Simulation summary

With r²SCAN with the RPA's correction, we obtain for a neutral palladium vacancy in Pd2Zr in I4/mmm, #139 a Pd vacancy formation energy with RPA correction of 2.26 eV. With r²SCAN with the RPA's correction, we obtain for a neutral Pd vacancy in TbPd3Au2 in Cmmm a Pd vacancy formation energy with RPA correction of 1.53 eV. Calculations on a neutral palladium vacancy in In2Pd3Sr in P6/mmm, #191 with r²SCAN with the RPA's correction yield a Pd vacancy formation energy with RPA correction of 1.62 eV. With r²SCAN with the RPA's correction, we obtain for a neutral palladium vacancy in TlPd2Li in I4/mmm, #139 a Pd vacancy formation energy with RPA correction of 1.27 eV. Calculations on a neutral palladium vacancy in Pd5La in P6/mmm, #191 with r²SCAN with the RPA's correction yield a Pd vacancy formation energy with RPA correction of 1.22 eV. Calculations on a neutral palladium vacancy in Heusler Pd2LiGe in Fm-3m, #225 with r²SCAN with the RPA's correction yield a Pd vacancy formation energy with RPA correction of 1.12 eV. Calculations on a neutral palladium vacancy in Pd5Sr in P6/mmm, #191 with r²SCAN with the RPA's correction yield a Pd vacancy formation energy with RPA correction of 1.02 eV. Calculations on a neutral Pd vacancy in CaPd5 in P6/mmm with r²SCAN with the RPA's correction yield a Pd vacancy formation energy with RPA correction of 1.22 eV. With r²SCAN with the RPA's correction, we obtain for a neutral Pd vacancy in L12 TiPd3 in Pm-3m a Pd vacancy formation energy with RPA correction of 2.44 eV. Calculations on a neutral palladium vacancy in Al3Pd2Sm in P6/mmm, #191 with r²SCAN with the RPA's correction yield a Pd vacancy formation energy with RPA correction of 2.45 eV.